Calculated properties

Within r2SCAN+rVV10, a free-standing (011) film of 8 cation layers cut from polar orthorhombic (Pca21) ZrO2 (polar axis c, 1×2 cell, with 3 × (OH⁻ added on the positive face and H⁺ added on the negative face) per 76 Å² cell) (remark: not checked against measurements; it may have no barrier to the lower form; only metastable) is found to have a mean bond length of OH bound to 2 cations (at the polarization's negative face) of 2.24 Å and a mean Bader charge of OH bound to 2 cations (at the polarization's negative face) of -0.71 e.

Within r2SCAN+rVV10, a substrate-free HfO2 film with a thickness of 8 cation layers, cut parallel to the (111) plane of the polar Pca21 crystal (polar axis along c, 4 H2O adsorbed on each surface per 45 Å² cell) (remark: not checked against measurements) is found to have a mean bond length of OH bound to 2 cations (at the polarization's negative face) of 2.13 Å, a mean Bader charge of OH bound to 2 cations (at the polarization's negative face) of -0.68 e, a mean Bader charge of H2O bound to no cations (at the polarization's negative face) of 0.00 e, a mean bond length of H2O bound to 1 cation (at the polarization's negative face) of 2.29 Å and a mean Bader charge of H2O bound to 1 cation (at the polarization's negative face) of 0.02 e.

a free-standing (001) slab of monoclinic (P21/c) Hf0.5Zr0.5O2 with 2 cation layers (Hf and Zr on alternating planes, each surface covered with 2 H2O per 27 Å² cell) was studied in r2SCAN+rVV10 (remark: not checked against measurements; sensitive to the arrangement of H), where its mean bond length of OH bound to 2 cations (at the face with the higher vacuum level) equals 2.19 Å, its mean Bader charge of OH bound to 2 cations (at the face with the higher vacuum level) equals -0.70 e, its mean bond length of H2O bound to 1 cation (at the face with the higher vacuum level) equals 2.37 Å and its mean Bader charge of H2O bound to 1 cation (at the face with the higher vacuum level) equals 0.01 e.